DFT results

SiMe3Cl adsorbed on hydroxylated α-Al2O3(0001), with 15.3 bridging OH per nm², coverage 0.73 per nm², intact; r²SCAN+rVV10; surface deformation energy: 0.02 eV; adsorbate distortion energy: 0.02 eV; adsorbate-surface interaction energy relative to the deformed fragments: -0.58 eV; nonlocal dispersion component of E_ads: -0.30 eV